Calculated properties

ordered InSi0.5Ge0.5O3 in P31m was studied in LDA, where its cell volume per atom equals 13.7 A^3/atom.